Simulation summary

- Nb$_5$Ta$_7$Li$_4$O$_{32}$ in P1: GGA-PBEsol bulk modulus 111 GPa
- YClBr$_2$ in C2/m: PET-MAD-S 1.6+D3(BJ) (machine-learned potential) bulk modulus 10 GPa
- Sc6P2As3Sb in C2/m: r²SCAN bulk modulus 90 GPa
- Ga$_2$Zn$_2$Ca$_2$Sr in R$\bar{3}$m: GGA-PBEsol bulk modulus 35 GPa